Calculated properties

## RhBaAs2 in Fmm2, no. 42
r²SCAN results
electronic DOS at the Fermi energy: 0.55 per eV per atom